DFT results

Crystal & Space group & Functional & Absolute value of the spin moment μ$_{S}$ at the Fe site (SOC included) [μB] \\
\hline
FeFrMo$_{2}$O$_{8}$ & #147 & r²SCAN+U & 4.04 \\